Simulation summary

compound & symmetry & method & remark & formation enthalpy [eV atom⁻¹] & experiment \\
\hline
TaTi2NbAl4 & I4/mmm & BEEF-vdW & doubtful: it includes the strain energy of another functional's geometry & -0.34 & - \\
MgScGa & Pnma & TM & doubtful: it includes the strain energy of another functional's geometry & -0.43 & - \\
PdNiCu4 & P4/mmm & PBEsol & - & -0.02 & - \\
Cd2ZnSeSTe & Cm & MACE-MPA-0 (machine-learned potential) & - & -0.54 & - \\
Au2ZnAl2 & Pmmn & PBEsol & - & -0.36 & - \\
ZrTiN & Pmn21 & PBEsol & - & -1.39 & - \\
Rb2OsCl4Br2 & I4/mmm & PBEsol & - & -1.19 & - \\
Ga3Al3P2As4 & Pm & PBEsol & - & -0.40 & - \\
BaAgBi & P-6m2 & r²SCAN & - & -0.76 & - \\
BaH2TeO2F4 & Pmn21 & r²SCAN & - & -2.27 & - \\
Zr3Pt2PdAlIn2 & Amm2 & PBEsol & - & -0.86 & - \\
Ba2AgO4 & I4/mmm & LDA & doubtful: it includes the strain energy of another functional's geometry & -1.98 & - \\
NbFeNi2 & I4/mmm & r²SCAN & doubtful: it includes the strain energy of another functional's geometry & -0.12 & - \\
RhSnTe & P21/c & PBEsol & - & -0.52 & - \\
AuAsTe & Pca21 & PET-MAD-S 1.6 (machine-learned potential) & doubtful: it includes the strain energy of another functional's geometry & -0.02 & - \\
Magnéli phase Ti6O11 & P-1 & r2SCAN+D3(BJ) & doubtful: it includes the strain energy of another functional's geometry & -3.32 & formation enthalpy = -5248.1 kJ/mol (298 K) \\